DFT-PBEsol run on PbCdSnSe3 in P3m1, trigonal finished: volume = 25.6 Å^3/atom
SevenNet-0 (machine-learned potential) run on Sr3Ta2O3S4 in P6_3, hexagonal finished: volume = 21.3 Å^3/atom